Computed values

According to DFT-HSE06, a (001) surface slab of Mo-Ir compound MoIr2 (about 11 Å thick ({0001} on the underlying hexagonal axes), with Co for the outermost Ir) has a density of electronic states g(E) within roughly 0.2 eV on either side of the Fermi level of 0.510 states/eV per atom, a DOS spin polarization near EF of 16.23 % and a maximum site-projected spin moment of 2.053 μ_B.
According to DFT-HSE06, the (101) surface plane of Ta-Pt-Zn compound Ta4Pt5Zn (P4/mmm, no. 123) (5.6 Å film) (remark: doubtful) has a density of electronic states g(E) within roughly 0.2 eV on either side of the Fermi level of 0.498 states/eV per atom.
According to DFT-PBEsol, the (11-20) surface of Ni5Cu (P-6m2) (3.7 Å film) has a density of electronic states g(E) within roughly 0.2 eV on either side of the Fermi level of 1.491 states/eV per atom, a DOS spin polarization near EF of -72.69 % and a maximum site-projected spin moment of 0.819 μ_B.
According to PBEsol+SOC, the Y-Co-Ga compound YCo2Ga2 (I4/mmm, no. 139) has a density of electronic states g(E) within roughly 0.2 eV on either side of the Fermi level of 0.599 states/eV per atom.
At the BEEF-vdW level, the (11-20) surface plane of barium gold oxide (BaAuO2) (R-3m, no. 166) (8.4 Å film) shows a density of electronic states g(E) within roughly 0.2 eV on either side of the Fermi level of 1.676 states/eV per atom.
According to DFT-PBEsol, the (111) surface plane of magnesium scandium oxide (Mg2Sc6O) (Fm-3m, no. 225) (20.8 Å film) has a density of electronic states g(E) within roughly 0.2 eV on either side of the Fermi level of 1.098 states/eV per atom.
At the N12 level, hafnium carbide (Hf4C3) (R-3m, no. 166) shows a density of electronic states g(E) within roughly 0.2 eV on either side of the Fermi level of 0.385 states/eV per atom.
At the DFT-PBEsol level, the (100) surface plane of V-Mo compound V5Mo7 (C2/m, no. 12) (6.5 Å film) shows a density of electronic states g(E) within roughly 0.2 eV on either side of the Fermi level of 1.146 states/eV per atom.